With detailed balance with unit sticking on rev-vdW-DF2, we obtain for adsorbed Al(CH₃CH(CH₂)CH₃)2Cl on the Al-terminated (110) surface of γ-TiAl (remark: this method missed its lab check on binding energies; some starts fell apart, so it may be short-lived) a log10 of the desorption rate constant in s⁻¹ (200 °C) of 3.2, a log10 of the desorption rate constant in s⁻¹ (300 °C) of 5.9 and a log10 of the desorption rate constant in s⁻¹ (400 °C) of 7.8.